a mean-field microkinetic model on optB88-vdW//rev-vdW-DF2 (worse than guessing on published processes) run on thermal ALD of ScSi on Sc/Si-terminated ScSi(010) (axes c < a < b) from Sc(Me-amd)Cp2, then SiH4, then H2, doses: 10 Pa for 2 s then 100 Pa for 10 s then 100 Pa for 10 s, with 5 s purges, Me-amd: N,N'-dimethylacetamidinate (remark: this model missed its lab check; the model has no silicide that is richer in Si; the precursor already loosens a ligand as it lands; the model has no sink for the precursor's carbon, so any that stays limits growth; saturation is unsure, as dense layers rebuild the surface; no growth of ScSi, with solid SiC favoured; that may be false, as this functional puts deposition too far uphill) finished: net Sc GPC at 100 °C = 0.00 atoms/nm², net Sc GPC at 200 °C = 0.00 atoms/nm², net Sc GPC at 300 °C = 0.00 atoms/nm²
hybrid DFT (HSE06) run on β-gallia, complex formed by a Ga vacancy defect and a N atom occupying an O lattice site, Ga site with 4 O neighbours at a mean 1.84 Å and O site with 3 Ga neighbours at a mean 1.87 Å, magnetic moment 1 μ_B at q = -1 and 0 μ_B at q = -2, metastable configuration at q = -1 (remark: one charge is never the lowest (negative U); the host also self-traps holes; such energies were too low in their lab check) finished: E_em for hole capture at q = -2 (vertical, if radiative) = 0.77 eV, vertical photoionization energy for hole emission from charge state -1 = 4.02 eV
ωB97M-V/C-PCM//B3LYP-D4 run on solution reaction HF + SiF₃(SiH(SiH₃)₂) → SiF₄ + SiH₂(SiH₃)₂ (solvent: water), in pure water, 1 M undissociated molecules, continuum solvation only (remark: checked against only a few measurements) finished: G(products) − G(reactants) at 25 °C = -125.6 kJ/mol
PBE0-D3(BJ)/SMD//B3LYP-D4 run on the aqueous oxidation of the Si-H bond of SiH(SiH3)F-H (a cluster model of silicon) by HO2⁻, 3 further explicit waters, etchant at 1 mol/L, multistep oxidation (remark: this method missed its lab check) finished: G_rel of the intermediate (adduct, 25 °C, separated reactants as reference) = -29.2 kJ/mol, Gibbs energy at 25 °C of the second activated complex (formation of H–O, scission of Si–H and O–O, transfer of hydrogen) taking the separated reactants as zero = 20.2 kJ/mol, free energy of the product complex with respect to the isolated reactants at 25 °C = -449.9 kJ/mol
r2SCAN on HSE06 geometries run on bixbyite In2O3 [Ia-3], Ir on In's site, charge +3, spin 3/2, on the In site with 6 O at a mean 2.18 Å, about S6 symmetry, nucleus: In with 6 O at 2.16 to 2.24 Å, 5.08 Å from the atom with the most spin, mean of 6 alike finished: ¹¹⁵In nuclear quadrupole coupling constant = 149 MHz, local spin population from Voronoi analysis = 0.000 electrons
PBEsol (partly with r2SCAN force constants) + T-matrix and Boltzmann transport run on zinc-blende carborundum, Ga atom occupying a C lattice site, 1 × 10^20 defects per cm^3, each with charge +1 and 2 unpaired electrons, no phonon scattering by free carriers (remark: the same calculation in r2SCAN missed its lab check on dopants that give free carriers; the defect's scattering is probably a little low; leaves out scattering by the defect's spin or reorientation; may not be converged in the phonon mesh; rough, as its electronic state depends on the k-points; sensitive to a small gap between the defect's levels) finished: k_L (T = 200 K) = 208 W/m·K, k_L (T = 400 K) = 125 W/m·K, k_L (T = 600 K) = 92.2 W/m·K
hybrid DFT (HSE06) run on quartz (silicon(IV) oxide) [P3₂21, trigonal], complex formed by an interstitial Cu atom and a Hf atom occupying a Si lattice site, charge +2, spin 1/2, about C1 symmetry, nucleus: O with 2 Si at 1.62 to 1.65 Å, 2.61 Å from the atom with the most spin finished: ¹⁷O HFC principal value A_ii (lowest in magnitude) = -6.43 MHz, oxygen-17 hyperfine interaction tensor eigenvalue with the middle absolute value = -6.53 MHz, oxygen-17 hyperfine interaction tensor eigenvalue farthest from zero = -13.5 MHz, core spin-polarisation contribution to A_iso(¹⁷O) = 1.46 MHz
one-shot HSE06 on r2SCAN+rVV10 orbitals and geometries run on substrate-free ZrO₂ film 6 cation layers thick, cut parallel to the (100) plane of the antipolar Pbca crystal, each surface loses 1 O per 27 Å² cell and gains 2 F per O lost, hkl referred to a 10.1 × 5.3 × 5.1 Å cell (remark: not checked against measurements; the bare film is only metastable) finished: energy of the exchange reaction between the bare film and HF, evolving H₂O, per O replaced by 2 F (negative if exothermic) = -2.418 eV, ionization energy shift with respect to the bare film (referenced to the bulk band edge, average of both faces) = 1.23 eV
DFT-PBEsol run on cluster of 2 ruthenium atoms on hydroxylated monoclinic HfO₂(-111) with 2.3 terminal OH per nm² and 2.3 bridging OH per nm², most stable structure located, not reacted with the substrate (remark: the same calculation in r2SCAN+rVV10 missed its lab check; the intact adatom is only metastable; rests on an intact structure that is metastable against reacting with the surface) finished: energy gain per atom on clustering of isolated adatoms (positive if clustering is favorable) = 0.68 eV, reaction energy for cluster(N) → cluster(N−1) + isolated adatom, all adsorbed = 1.36 eV
ωB97M-V/SMD//B3LYP-D4 run on intermediate formed during Ge–O scission of Ge(OGeH₃)₂(OH)-OGeH₃ (GeO₂ model cluster) by OH⁻ in water, 3 further explicit waters, etchant at 1 mol/L, associative path; at this point: adduct finished: Wiberg bond order between the central Ge and the leaving O = 0.67, partial charge on the central Ge from IAO population analysis = 1.68 e, charge of the departing O atom in the intrinsic atomic orbital basis = -0.93 e
rev-vdW-DF2 run on CH₃CH(CH₃)NCCH₃* → CH₃C(CH₃)NCCH₃* + H* on the Al-terminated Ni₂Al₃(10-11) surface (remark: not checked against measurements) finished: energy of reaction with all species adsorbed separately = 0.39 eV
PW6B95-D3(BJ)//ωB97X-D3(BJ) run on gas-phase protolysis Al(N(CH₃)₂)3 + CH₃SH → Al(N(CH₃)₂)2(CH₃S) + HN(CH₃)₂ (remark: the same calculation in ωB97M-V missed its lab check on activation energies) finished: enthalpy of activation at 298 K (singlet pathway, from separated reactants) = -17.1 kJ/mol
r2SCAN+rVV10//rev-vdW-DF2 run on the reaction RuCl4* + Si* → RuCl3* + SiCl* on Ru/Si-terminated CsCl-type RuSi(110) precovered with 14.4 Si per nm², 0.97 nm² cell (remark: this method puts whole depositions too far uphill; the surface itself rearranges; an adsorbed state may be short-lived; the layer rearranges into a higher form than its reference, and a lower one may exist) finished: energy of reaction with all species adsorbed separately = -1.92 eV
hybrid DFT (HSE06) run on cubic MgSe₄Zn₃ [P-43m, cubic], Re atom occupying a Mg lattice site, chemically ordered alloy finished: zero-phonon transition energy for electron capture by the q = +2 defect = 1.94 eV, d_FC (electron capture, initial charge state +2) = 0.26 eV, mean phonon energy of the q → q − 1 electron-capture transition with q = +2 = 24 meV, S (Huang–Rhys, lower bound) for e⁻ capture at q = +2 = 10.8, classical barrier for electron capture by multiphonon emission at a center of charge +2 = 2.75 eV, luminescence band maximum for radiative capture of an electron by the defect with charge +2 = 1.68 eV
DFT-PBEsol run on pristine Ru(0001) slab, band of the umbrella of CH3 bonded to C (2 modes per cell) at the reacting site after the step ZnEt2 → ZnEt* + Et*, computational cell 1.0 nm² in area (remark: such values missed their lab check in r2SCAN+rVV10; the product may have lower forms) finished: intensity-weighted mean harmonic frequency = 1334 cm^-1
r2SCAN+rVV10 run on a Se vacancy near the interface of amorphous Al2O3 on monolayer WSe2, 1.5 Å into the monolayer WSe2 from interface 2, at a site bonded to 3 W (remark: one site in one model; not converged with the cell's size; the same calculation in HSE06 missed its lab check) finished: effective correlation energy U (negative for negative-U behavior), charge state -1 = 0.48 eV
rev-vdW-DF2 run on F ingress at the Si-terminated (110) face of Mo₃Si, F coverage 10.3 nm⁻² (7 per cell), least strongly bound atom, lowest-energy subsurface site at depth ≤ 2.15 Å → lowest-energy site at depth 2.15–4.3 Å, others stay on the surface (remark: not checked against measurements) finished: energy barrier for the entire pathway, neglecting zero-point vibrational energy = 0.06 eV, ZPE correction to the activation energy = -0.02 eV, kinetic prefactor (300 °C) = 6.4e+12 s⁻¹
hybrid DFT (HSE06) run on Al at the Si site near the SiO₂-on-Al₀.₂₅Ga₀.₇₅N polar-face interfaces, 1.7 Å deep in a-SiO₂ beyond interface no. 1 (metal-polar Al₀.₂₅Ga₀.₇₅N(0001)), site bound to 4 O (remark: one site in one model; this method missed its lab check) finished: isotropic HFCC (17O) of the atom with the largest spin population, charge state 0 = -41.6 MHz
ωB97M-V/SMD//B3LYP-D4 run on SiO₂ model cluster Si(OH)₂F-OSiH₃ at the third transition state of its silicon–oxygen bond cleavage by H₃PO₄ in aqueous medium, 1 further explicit water, etchant at 1 mol/L, associative path; at this point: Si-O breaks finished: Wiberg bond order between the central Si and the leaving O = 0.21, partial charge on the central Si from IAO population analysis = 1.97 e, charge of the departing O atom in the intrinsic atomic orbital basis = -0.87 e
DFT (r2SCAN) run on amorphous Ga-Zn oxide (Ga:Zn = 2:1), O atom (neighbours Ga at 1.86 Å (which has 4 O), Ga at 1.89 Å (4 O), Ga at 1.90 Å (4 O)), defect-free, quenched sample 8 (remark: not checked against measurements; a learned potential made the glass) finished: initial-state oxygen 1s core-electron binding energy minus its mean value in the film without defects = 0.42 eV
HISS run on interstitial In near the interface of amorphous HfO2 on amorphous In3GaZn2O8, 1.0 Å into the amorphous HfO2 from interface 1, bonded to 4 O at charge +3, bonded to 1 In + 3 O at charge +1, Fermi level at the VBM of amorphous In3GaZn2O8, against tetragonal In (remark: one site in one model; includes a wider rearrangement of the stack; not converged with the cell's size; a hybrid's energy for a metal is a doubtful reference; not checked against measurements) finished: ΔE_f, charge state +3 = -7.27 eV, ΔE_f, charge state +2 = -4.53 eV
DFT (r2SCAN) run on amorphous In-Zn-O with In:Zn = 2:1, In atom (neighbours O at 2.07, 2.19, 2.22, 2.27 and 2.35 Å; H at 1.83 Å; nearest metal In at 3.12 Å; 1.83 Å from the defect) at interstitial H (charge -1; as H on metal; nearest metals In at 1.8 Å, In at 2.1 Å, In at 2.4 Å, Zn at 3.0 Å and Zn at 3.1 Å) (remark: not checked against measurements; a learned potential made the glass; usually not the lowest form at this charge; without the cell's charged background, about 0.2 eV higher per unit of positive charge; with the core hole its sign may differ) finished: initial-state indium 1s core-electron binding energy minus its mean value in the film without defects = -0.20 eV, change in the atom's initial-state In 1s binding energy on introducing the defect = -0.15 eV
LAK with a full core hole on r2SCAN geometries run on a-In–Ga–Zn–O with cation ratio In:Ga:Zn = 1:2:1, O atom (neighbours Ga at 1.85 Å (which has 4 O), Ga at 1.86 Å (4 O), Zn at 2.00 Å (4 O); 3.36 Å from the defect) at an O vacancy (charge +2; the missing O was bonded to 2 Ga and 1 Zn; nearest metals Zn at 2.1 Å, Ga at 2.3 Å, Ga at 2.9 Å, Ga at 3.0 Å and Zn at 3.7 Å) (remark: such values missed their lab check; a learned potential made the glass) finished: change in oxygen K-edge X-ray absorption onset energy from that of the same atom without the defect = -0.23 eV, O K-edge XAS centroid shift vs. the same atom in the defect-free structure = 0.43 eV
r2SCAN+rVV10 run on amorphous Si₂N₂O with NH₂, OH and NH surface densities of 1.7, 3.4 and 3.4 nm⁻², respectively, etch step (*O)Si(OH)3 + H2O(g) + H2O(g) → *OH + H2O(g) + Si(OH)4(g) (H2O breaking the last Si-O back bond, with a second H2O as the proton's relay; once the site has reacted with 2 H2O), at the silicon atom originally bound to oxygen at 1.62, 1.62, 1.63 and 1.63 Å, with the 1.62 Å bond being cleaved, 1.18 nm² slab model (remark: one patch of a glass that a learned potential made; one site of one small amorphous model; the surface is metastable, as it has a lower form) finished: Si-O distance at the transition state (a bond that the reaction forms) = 1.69 Å, O-H bond length at the saddle point, shorter of two new bonds = 1.02 angstrom, O-H bond length at the saddle point, longer of two new bonds = 1.37 angstrom, O-H bond length at the saddle point, shorter of two broken bonds = 1.11 angstrom, O···H distance in the TS, longer of the two bonds that break = 1.57 angstrom, scissile Si–O bond length in the transition structure = 1.94 angstrom